DFT results

amorphous Zr65Ta29Hf6 oxide was studied in r2SCAN+rVV10 (remark: a learned potential made the glass), where its density equals 6.56 g/cm3.
Within DFT-r2SCAN, Si32.8Mg5.8O41.1N20.2 glass (remark: a learned potential made the glass) is found to have a per-atom formation energy of -2.215 eV per atom.
Within r2SCAN+rVV10, C:H glass (40 at.% H, ρ = 1.812 g/cm³) (remark: a learned potential made the glass; this method failed its lab check; its conductivities tend to be low) is found to have an Allen–Feldman κ at 100 K of 0.362 W/m·K, an Allen–Feldman κ at 150 K of 0.563 W/m·K, an Allen–Feldman κ at 200 K of 0.736 W/m·K, an Allen–Feldman κ at 250 K of 0.881 W/m·K, an Allen–Feldman κ at 400 K of 1.19 W/m·K and an Allen–Feldman κ at 500 K of 1.31 W/m·K.
amorphous Zn40In34Sn26 oxide was studied in r2SCAN+rVV10 (remark: a learned potential made the glass), where its density equals 6.44 g/cm3.
Within r2SCAN+rVV10, Mg-doped HfO2 glass (6 cation % Mg) (remark: a learned potential made the glass) is found to have a density of 9.28 g/cm3.
Within r2SCAN+rVV10, Ta-Ba-Ge-O glass (cation ratio Ta:Ba:Ge = 75:13:12) (remark: a learned potential made the glass; this method failed its lab check; its conductivities tend to be low) is found to have an Allen–Feldman κ at 600 K of 0.701 W/m·K.
Within DFT-HSE06, Si32La4.4O49.6N14 glass (remark: a learned potential made the glass) is found to have a calculated E_g (with band tails) of 4.681 eV.
Fluorine in an interstitial position in SiO2 glass (⟨…⟩ over sites) was studied in DFT-r2SCAN (remark: the same calculation in HSE06 failed its lab check; a learned potential made the glass), where its (−1/0) CTL above the VBM equals 1.77 eV.